r2SCAN molecular dynamics gives the recoil ejection of Si2HF3 from the surface of (111) face of silicon with every top atom singly terminated by hydrogen and a subsequent HF loading of 2.6 nm⁻² (one run with Si2HF3 recoiling as a unit at an initial 15.97 eV along the outward normal, bound to the surface by 2 Si–Si bonds, its Si starting 2.96 Å below the uppermost atom, 1.15 nm² supercell at 0 K) a Si2HF3 height at 10.3 fs relative to its initial position of 0.530 angstrom, a Si2HF3 height at 20.8 fs relative to its initial position of 1.05 angstrom, a Si2HF3 height at 31.3 fs relative to its initial position of 1.54 angstrom, a Si2HF3 height at 41.8 fs relative to its initial position of 2.00 angstrom, a Si2HF3 height at 55.3 fs relative to its initial position of 2.55 angstrom and a Si2HF3 height at 67.3 fs relative to its initial position of 3.01 angstrom.